Computed values

Compound	Space group	Functional	Remark	Energy relative to the P1̄ phase [meV/atom]
CsHg	Pm-3m	DFT (PBEsol)	doubtful	62.59